- InMnVF6 in P312: PBEsol+SOC largest atomic spin magnetic moment 4.527 μB, largest orbital moment magnitude on any atom 0.114 μB
- FeCo3 in Pm-3m: PBEsol+SOC magnetization M 1.8 Bohr magnetons per atom
- Sc2Ag2Cu2InGa in P-4m2: r2SCAN formation energy from the elements -0.3 eV per atom
- HfVMo2N2 in Amm2: LDA (remark: doubtful: it includes the strain energy of another functional's geometry) formation energy from the elements -0.9 eV per atom